Compound & Symmetry & Method & Energy release (−ΔE) for reaction with water ice [eV per molecule] & First-step gravimetric water uptake from ice, relative to the starting solid [%] \\
\hline
NaYbSiO$_4$ & Pnma & DFT-r2SCAN & 0.00 & 0.00 \\